DFT results

Crystal, Space group, Case, Theory, Remark, Density of states within about 0.2 eV of the Fermi energy [states/eV per atom]
LaAg2GeSb, P4/nmm, -, SCAN, doubtful, 0.163
TiSnS2Se2, Cm, "ε_[010] = -1.6%, uniaxial", rev-vdW-DF2, -, 0.205